Ca3NiPd2Pt6 [#166]
functional: r2SCAN
sizes of spin moments (with spin-orbit coupling, Ni): 0.56 μB

MnFeI4 [#112]
functional: r²SCAN+U+rVV10
sizes of spin moments (with spin-orbit coupling, Mn): 4.50 μB
sizes of spin moments (with spin-orbit coupling, Fe): 3.57 μB
net spin moment (with spin-orbit coupling): 1.00 μB per formula unit

CeNiNpO6 [#163]
functional: r²SCAN+U
sizes of spin moments (with spin-orbit coupling, Ni): 1.67 μB
sizes of spin moments (with spin-orbit coupling, Np): 0.95 μB
net spin moment (with spin-orbit coupling): 1.05 μB per formula unit

PuSiPO [Pmc21]
functional: r2SCAN
sizes of spin moments (with spin-orbit coupling, Pu): 4.55 μB

K2PaOsO6 [#225]
functional: r2SCAN
sizes of spin moments (with spin-orbit coupling, Os): 1.24 μB

Hf6FeAl2 [P-62m]
functional: r2SCAN
sizes of spin moments (with spin-orbit coupling, Fe): 1.26 μB

BaPuO4 [#57]
functional: r2SCAN
sizes of spin moments (with spin-orbit coupling, Pu): 1.71 μB
net spin moment (with spin-orbit coupling): 1.88 μB per formula unit

Ti4ZnSn [#12]
functional: r2SCAN
sizes of spin moments (with spin-orbit coupling, Ti): 0.30 μB

La6CoPt2Br3 [#12]
functional: r²SCAN+rVV10
sizes of spin moments (with spin-orbit coupling, Co): 0.30 μB
net spin moment (with spin-orbit coupling): 0.52 μB per formula unit

HfNbCr [Imma]
functional: r2SCAN
sizes of spin moments (with spin-orbit coupling, Cr): 2.40 μB

CsHg2UI6 [#148]
functional: r²SCAN+U
sizes of spin moments (with spin-orbit coupling, U): 1.42 μB

ScTaGe [#139]
functional: r2SCAN
sizes of spin moments (with spin-orbit coupling, Sc): 0.19 μB